{"formula": "antiperovskite Y3TlC", "xc": "r²SCAN", "volume [Å³/atom]": 23.7}
{"formula": "tetragonal copper magnesium aluminum selenide (CuMg2AlSe4)", "sg": "I-42m, no. 121", "xc": "r²SCAN", "volume [Å³/atom]": 23.8}
{"formula": "K2NiF4-type CaNdAlO4", "sg": "I4mm, no. 107", "xc": "HSE06", "volume [Å³/atom]": 11.7}
{"formula": "cubic Fe-Ni compound FeNi7", "sg": "Fm-3m, no. 225", "xc": "r²SCAN", "volume [Å³/atom]": 10.7}
{"formula": "hexagonal yttrium oxide sulfide", "xc": "r²SCAN", "volume [Å³/atom]": 16.4}
{"formula": "KNa2AsO4", "sg": "I-42m", "xc": "r²SCAN", "volume [Å³/atom]": 14.8}
{"formula": "triclinic cesium lead oxide (Cs2PbO2)", "sg": "P-1, no. 2", "xc": "r2SCAN+rVV10", "volume [Å³/atom]": 27.6}
{"formula": "orthorhombic Mg-In-Sn compound Mg2InSn3", "sg": "Cmmm, no. 65", "xc": "r²SCAN", "volume [Å³/atom]": 24.6}
{"formula": "trigonal calcium silver germanide (Ca3Ag2Ge)", "sg": "P-3m1, no. 164", "xc": "r²SCAN", "volume [Å³/atom]": 24.3}
{"formula": "orthorhombic potassium thallium bromide (KTlBr4)", "sg": "Pnna, no. 52", "xc": "r2SCANh", "volume [Å³/atom]": 36.8}
{"formula": "monoclinic iron boride (Fe5B2)", "sg": "C2/c, no. 15", "xc": "r²SCAN", "volume [Å³/atom]": 9.8}
{"formula": "monoclinic hafnium nickel boride (HfNi2B2)", "sg": "C2/c, no. 15", "xc": "r²SCAN", "volume [Å³/atom]": 10.4}